Simulation summary

Formula	Symmetry	Theory	Remark	ΔH_f [eV per atom]
LuGaPb	Imma	r2SCAN+rVV10	doubtful: it includes the strain energy of another functional's geometry	-0.20
ordered In₀.₅Ga₁.₅O₃	Cm	DFT-PBEsol	doubtful: it includes the strain energy of another functional's geometry	-1.75
MoW₃GeSi₇	Pm	vdW-DF-cx	doubtful: it includes the strain energy of another functional's geometry	-0.36
Ti₂ZrSr₃O₉	P3̄m1	optB86b-vdW	doubtful: it includes the strain energy of another functional's geometry	-3.44